Simulation summary

Crystal & Case & Functional & Remark & Work of separation for cohesive failure in the RhAl, leaving its interfacial layer bonded to the other side [J/m²] \\
\hline
the coincidence interface of RhAl(110) with O-terminated α-quartz SiO2(0001) & matched at 10:6 surface cells, rotated by 0°, SiO2 strained by 0.9% and -1.1% & RPBE & not checked against measurements; an idealized interface; a lower structure may exist; the partner has distorted; the bare oxygen-rich face may have a lower form & 3.27 \\